compound & case & functional & remark & result \\
\hline
gaseous VO2⁺ & cation of: vanadium dioxide & ωB97M-V//ωB97X-D3(BJ) & - & ground-state multiplicity 1 \\
gaseous Ge(O)Me⁻ & anion of: methyloxogermanium & ωB97M-V//ωB97X-D3(BJ) & - & ground-state multiplicity 1 \\
gaseous MnH2 & name: manganese dihydride & ωB97M-V//ωB97X-D3(BJ) & - & ground-state multiplicity 6 \\
gaseous RuCl2(CO)2⁻ & anion of: dicarbonyldichlororuthenium & ωB97M-V//ωB97X-D3(BJ) & - & ground-state multiplicity 2 \\
gaseous Mo(NtBu)(NH2)2 & name: diamido(tert-butylimido)molybdenum & ωB97M-V//ωB97X-D3(BJ) & a ground state's spin is unsure & ground-state multiplicity 1 \\
gaseous V(OMe)4 & - & ωB97M-V//PBE0-D3(BJ) & - & spin multiplicity of the ground state 2 \\
gaseous HfF(NMe2)2⁻ & anion of: bis(dimethylamido)fluorohafnium & ωB97M-V//ωB97X-D3(BJ) & - & ground-state multiplicity 1 \\
gaseous MoCp(NO) & name: (cyclopentadienyl)(nitrosyl)molybdenum & ωB97M-V//ωB97X-D3(BJ) & a ground state's spin is unsure; spin-contaminated & ground-state multiplicity 3 \\
gaseous Mo(NtBu)2⁻ & anion of: bis(tert-butylimido)molybdenum & ωB97M-V//ωB97X-D3(BJ) & - & ground-state multiplicity 4 \\
gaseous Ru(Me-amd)(CO)2⁺ & cation of: dicarbonyl(N,N'-dimethylacetamidinato)ruthenium & ωB97M-V//ωB97X-D3(BJ) & a ground state's spin is unsure & ground-state multiplicity 1 \\
gaseous WBr4⁻ & anion of: tungsten tetrabromide & ωB97M-V//ωB97X-D3(BJ) & - & ground-state multiplicity 4 \\
gaseous Mo(CH3)I3 & - & ωB97M-V//ωB97X-D3(BJ) & - & ground-state multiplicity 3 \\
gaseous Ta(NtBu)(NEt2)⁻ & anion of: (tert-butylimido)(diethylamido)tantalum & ωB97M-V//ωB97X-D3(BJ) & - & ground-state multiplicity 2 \\
gaseous In(NCO)2⁺ & cation of: bis(isocyanato)indium & ωB97M-V//ωB97X-D3(BJ) & - & ground-state multiplicity 1 \\
gaseous AuI2⁺ & cation of: gold diiodide & ωB97M-V//ωB97X-D3(BJ) & a ground state's spin is unsure & ground-state multiplicity 3 \\
gaseous IrOBr2⁻ & anion of: dibromooxoiridium & ωB97M-V//ωB97X-D3(BJ) & - & ground-state multiplicity 3 \\